DFT results

NbW5 (No. 65) / PET-OMAD-S (machine-learned potential) / bulk modulus: 269 GPa
CsZrCl3 (No. 194) / PET-OMat-S (machine-learned potential) / elastic constant C44: 8.20 GPa
TaSbSe5 (No. 107) / PBE (remark: doubtful: it includes the strain energy of another functional's geometry) / formation energy: 0.06 eV per atom
Mg5ZnO6 (No. 157), pressure: 5 GPa / PBEsol / change in volume: -3.909 %
Al2AsSb (R3m), +1.5% biaxial strain in the (0001) plane / PBE / lattice constant a: 4.293 Å / lattice constant c: 20.62 Å / density: 3.794 g/cm³ / mean distance to the nearest neighbour: 2.556 Å / shortest distance from Sb to its first shell of neighbours: 2.658 Å / longest distance from Sb to its first shell of neighbours: 2.692 Å
ordered AlP0.25As0.75 (No. 25), +2% (001) biaxial strain / PBEsol / longest distance from As to its first shell of neighbours: 2.483 Å / strain normal to the (001) plane: -2.102 %
calcium oxide / r2SCAN / calculated band gap: 4.20 eV; vs measured: band gap 7.09 eV (rock-salt)
HfZrTiN3 (No. 15) / MACE-MPA-0 (machine-learned potential) / transverse speed of sound in a polycrystal: 3.836 km/s / elastic Debye temperature: 567.9 K
Zr2V6PbO18 (P-1) / PBE+U / volume: 11.6 Å³ per atom
potassium hexachloroniobate(V) (No. 216) / PBE+D3(BJ) / lattice constant a: 9.808 Å / density: 2.426 g/cm³ / mean distance to the nearest neighbour: 2.504 Å / shortest distance from K to its first shell of neighbours: 3.469 Å / longest distance from K to its first shell of neighbours: 3.469 Å
Fe3Co2Ni (No. 123), shear strain of +1.8% between the [100] and [001] directions / r2SCAN / mean distance to the nearest neighbour: 2.436 Å / shortest distance from Co to its first shell of neighbours: 2.431 Å / longest distance from Co to its first shell of neighbours: 2.858 Å
TeMoSe6 (No. 25) / PET-MAD-S 1.6 (machine-learned potential) / volume: 33.6 Å³ per atom